Tm₂Te₄O₁₁ (C2/c), (101) facet by r2SCAN → surface energy per unit area 0.37 J/m^2
AuCd₃ (Pm-3m), (211) facet by r2SCAN → surface energy per unit area 0.51 J/m^2
ThCo₂Ga₃ (P6/mmm), (11-20) facet by r2SCAN → surface energy per unit area 1.38 J/m^2
Ti₂PtGa (P4/mmm), (212) facet by r2SCAN → surface energy per unit area 1.92 J/m^2
Ba5Bi2O2 (P4/mmm), (210) surface by r2SCAN+rVV10 → surface energy per unit area 0.61 J/m^2
Ca5CuPb3 (P63/mcm), (11-22) surface by r2SCAN → surface energy per unit area 0.61 J/m^2
MgRu₄Si₃ (Im-3m), (321) facet by r2SCAN → surface energy per unit area 2.28 J/m^2
monoclinic ferric arsenate (P2₁/c), (011) facet by r2SCAN+U → surface energy per unit area 0.74 J/m^2
Nb3SiN (Cmcm), (131) surface by r2SCAN → surface energy per unit area 2.02 J/m^2
IrCu2Ga7 (P4/mnc), (103) surface by r2SCAN → surface energy per unit area 0.94 J/m^2
Sr₂MnRuO₆ (I4/m), (110) facet by r2SCAN → surface energy per unit area 1.31 J/m^2
BiMoO₄ (P-1), (11-1) facet by r2SCAN → surface energy per unit area 0.33 J/m^2